First-principles data

GaVO4 (I41md)
functional: r2SCAN+U
ρ: 5.20 g cm⁻³

Ta3Ir4In2Sb3 (P-43m)
functional: r2SCAN+rVV10
ρ: 13.22 g cm⁻³
formation energy with respect to competing phases: -2 meV per atom
cohesive energy of the solid: 6.25 eV atom⁻¹

rock-salt HfC (Fm-3m)
functional: r2SCAN
ρ: 12.66 g cm⁻³
formation energy with respect to competing phases: -80 meV per atom
cohesive energy of the solid: 8.12 eV atom⁻¹
DOS at the Fermi level: 0.11 per eV per atom
experiment: density = 12.67 g/cm³ (rock salt, theoretical density), cohesive energy = 8.05 eV per atom (cubic, atomization energy from thermochemical data at 298 K)

Re3Ni (P6_3/mmc, #194)
functional: r2SCAN
ρ: 18.89 g cm⁻³
formation energy with respect to competing phases: -100 meV per atom
cohesive energy of the solid: 6.94 eV atom⁻¹
DOS at the Fermi level: 0.34 per eV per atom

Tl2SbTe (P4/mmm, #123)
functional: r2SCAN
ρ: 8.83 g cm⁻³
cohesive energy of the solid: 2.27 eV atom⁻¹
DOS at the Fermi level: 0.341 per eV per atom

K3MoO4 (P21/m)
functional: r2SCAN+U
ρ: 2.89 g cm⁻³
formation energy with respect to competing phases: 34 meV per atom

NiPt2Al6 (P-3m1)
functional: PBEsol
ρ: 6.89 g cm⁻³
DOS at the Fermi level: 0.42 per eV per atom

SrSm2Se4 (I-42d)
functional: HSEsol
ρ: 6.76 g cm⁻³
formation energy with respect to competing phases: 6 meV per atom

Sc5As2Te4 (P2/m, #10)
functional: r2SCAN
ρ: 5.23 g cm⁻³
formation energy with respect to competing phases: 9 meV per atom
cohesive energy of the solid: 4.68 eV atom⁻¹
DOS at the Fermi level: 0.27 per eV per atom

Sr6PbFe4O10Br4Cl2 (Pmm2, #25)
functional: r2SCAN+U
ρ: 4.79 g cm⁻³
formation energy with respect to competing phases: 43 meV per atom

Ga2MoN4 (R-3, #148)
functional: r2SCAN
ρ: 5.06 g cm⁻³
formation energy with respect to competing phases: 157 meV per atom
cohesive energy of the solid: 4.76 eV atom⁻¹

In5ON4 (P-3m1, #164)
functional: r2SCAN
ρ: 6.78 g cm⁻³
formation energy with respect to competing phases: 66 meV per atom
cohesive energy of the solid: 3.72 eV atom⁻¹
DOS at the Fermi level: 0.28 per eV per atom

CaBe2P2 (P-3m1, #164)
functional: r2SCAN
ρ: 2.49 g cm⁻³
formation energy with respect to competing phases: -121 meV per atom
cohesive energy of the solid: 4.16 eV atom⁻¹

W3O5(PO4)2 (P2_1/c, #14)
functional: r2SCAN+rVV10
ρ: 5.50 g cm⁻³
formation energy with respect to competing phases: 8 meV per atom
cohesive energy of the solid: 6.19 eV atom⁻¹
DOS at the Fermi level: 0.14 per eV per atom

Zn4Al2Te5 (I4_1/amd, #141)
functional: r2SCAN+rVV10
ρ: 5.05 g cm⁻³
formation energy with respect to competing phases: 78 meV per atom
cohesive energy of the solid: 2.83 eV atom⁻¹

LiMn3Ge2Te6 (C2/m)
functional: r2SCAN
ρ: 5.96 g cm⁻³
formation energy with respect to competing phases: 65 meV per atom
cohesive energy of the solid: 3.14 eV atom⁻¹
DOS at the Fermi level: 0.27 per eV per atom

MoBe2C2 (P-3m1, #164)
functional: r2SCAN+rVV10
ρ: 5.61 g cm⁻³
formation energy with respect to competing phases: 142 meV per atom
cohesive energy of the solid: 5.94 eV atom⁻¹
DOS at the Fermi level: 0.18 per eV per atom

tetragonal Mo5Si3
functional: PBEsol
ρ: 8.24 g cm⁻³
formation energy with respect to competing phases: 144 meV per atom
DOS at the Fermi level: 0.84 per eV per atom
experiment: density = 8.24 g/cm³ (tetragonal)

InVO4 (P2_1/m, #11)
functional: r2SCAN+U
ρ: 5.01 g cm⁻³
formation energy with respect to competing phases: 72 meV per atom
experiment: InVO4 (phase not stated): density = 4.61 g/cm³ (crystalline phase)

Be3PoTe2 (Imm2, #44)
functional: r2SCAN+rVV10
ρ: 5.83 g cm⁻³
formation energy with respect to competing phases: 2 meV per atom
cohesive energy of the solid: 3.52 eV atom⁻¹

NbV2Si (Ama2)
functional: r2SCAN
ρ: 6.55 g cm⁻³
cohesive energy of the solid: 5.53 eV atom⁻¹
DOS at the Fermi level: 0.937 per eV per atom

Be2Si5H10 (P-1)
functional: r2SCAN
ρ: 0.94 g cm⁻³
formation energy with respect to competing phases: 38 meV per atom
cohesive energy of the solid: 3.19 eV atom⁻¹

ZnGeN2 (I-42d, #122)
functional: r2SCAN
ρ: 6.06 g cm⁻³
formation energy with respect to competing phases: 6 meV per atom
cohesive energy of the solid: 4.04 eV atom⁻¹

Ag2MgSnSe4 (Pc)
functional: r2SCAN
ρ: 5.11 g cm⁻³
formation energy with respect to competing phases: -5 meV per atom
cohesive energy of the solid: 3.19 eV atom⁻¹

rutile-type ZrO2
functional: r2SCAN
ρ: 5.30 g cm⁻³
formation energy with respect to competing phases: 62 meV per atom
cohesive energy of the solid: 7.47 eV atom⁻¹
experiment: ZrO2 (monoclinic, P21/c): cohesive energy = 7.562 eV per atom (0 K); ZrO2 (phase not stated): density = 6 g/cm³ (engineering ceramic)

PdAl2O4 (I-42d)
functional: r2SCAN
ρ: 4.06 g cm⁻³
formation energy with respect to competing phases: 186 meV per atom
cohesive energy of the solid: 5.58 eV atom⁻¹

ScTiNbB6 (P6mm, #183)
functional: r2SCAN
ρ: 5.03 g cm⁻³
formation energy with respect to competing phases: 37 meV per atom
cohesive energy of the solid: 6.77 eV atom⁻¹
DOS at the Fermi level: 0.14 per eV per atom

MnGe5Te6Se (R3m, #160)
functional: r2SCAN
ρ: 5.91 g cm⁻³
formation energy with respect to competing phases: 48 meV per atom
cohesive energy of the solid: 3.13 eV atom⁻¹
DOS at the Fermi level: 0.25 per eV per atom

HfOs2 Laves phase
functional: r2SCAN
ρ: 18.74 g cm⁻³
formation energy with respect to competing phases: 87 meV per atom
cohesive energy of the solid: 7.96 eV atom⁻¹
DOS at the Fermi level: 0.85 per eV per atom

BeSb2 (I4_1/amd, #141)
functional: r2SCAN
ρ: 5.21 g cm⁻³
cohesive energy of the solid: 2.40 eV atom⁻¹
DOS at the Fermi level: 0.594 per eV per atom

Li5Sr2Mg2O2F9 (P4mm)
functional: r2SCAN
ρ: 3.54 g cm⁻³
formation energy with respect to competing phases: 21 meV per atom
cohesive energy of the solid: 4.86 eV atom⁻¹

alpha-B2O3 (P3121)
functional: r2SCAN
ρ: 2.53 g cm⁻³
formation energy with respect to competing phases: -1284 meV per atom
cohesive energy of the solid: 6.72 eV atom⁻¹
experiment: density = 2.56 g/cm³ (B2O3-I (hexagonal)), cohesive energy = 6.4718 eV per atom (hexagonal, 0 K)